Computed values

Crystal  Symmetry  Case  Functional  Ionization potential (IP) [eV]
BeZn2SeTe2(11-20) surface  P3m1  film thickness 6.1 Å  HSE06  6.05
GeSSe  P21/c  sheet, 1 layer  LDA  6.16